First-principles data

transition-state theory on ωB97M-V//r2SCAN+rVV10 predicts that the reaction O-H* + TiCl4 → O-TiCl3* + HCl on methylated a-SiO2 (SiOCH model) with 2.8 Si-CH3 and 1.4 OH per nm² (1.45 nm² periodic slab, gas held at 10 Pa) (remark: r2SCAN+rVV10 missed its lab check on sticking probabilities; one patch of a glass that a learned potential made; the slab may have a lower form) has an Arrhenius activation energy of the reaction from the adsorbed state at 250 °C of 0.58 eV, a log k (base 10, k in s⁻¹) for the surface reaction from the adsorbed state at 250 °C of 7.0, a log10 of the rate constant of the reverse reaction in s⁻¹ at 250 °C of 5.1 and a base-10 logarithm of the reactive sticking coefficient, 250 °C of -4.9.

transition-state theory on r2SCAN+rVV10 predicts that the reaction [C5H7O2]* + Hf(MeCp)2Me2 → Me* + [C5H7O2]Hf(MeCp)2Me (Hf(MeCp)2Me2 = dimethylbis(methylcyclopentadienyl)hafnium) at a full inhibitor layer of acetylacetone (enol) (bound by Hacac + NH2* → C5H7O2* + NH3; 3.4 per nm²) on amorphous Si3N4 with surface densities of 4.3 NH2 and 4.3 NH per nm² (1.16 nm² periodic slab, gas held at 10 Pa) (remark: not checked against measurements; from a constrained structure, not a true saddle; its edge-sharing tetrahedra may be unusually reactive; one patch of a glass that a learned potential made; the slab has a lower form; with estimated vibrations) has an Arrhenius activation energy of the reaction from the adsorbed state at 250 °C of 4.28 eV, a log10 of the frequency factor for reaction of the adsorbed molecule in s⁻¹ at 250 °C of 11.3, a log k (base 10, k in s⁻¹) for the surface reaction from the adsorbed state at 250 °C of -30.0 and a base-10 logarithm of the reactive sticking coefficient, 250 °C of -42.0.